Computed values

Formula & Symmetry & Case & Method & Remark & Result \\
\hline
4H-silicon carbide & - & aluminum in an interstitial position & r2SCAN with HSE06 band edges & a lower state may be missing; such peaks were too low in GaN & emission maximum assuming radiative hole capture by a center of charge +1 1.55 eV \\
ordered Hf0.5Zr0.5O2 & Cmmm, No. 65 & copper in an interstitial position & r2SCAN with HSE06 band edges & a lower state may be missing; such peaks were too low in GaN & PL peak position for radiative electron capture by the +2 charge state 1.80 eV \\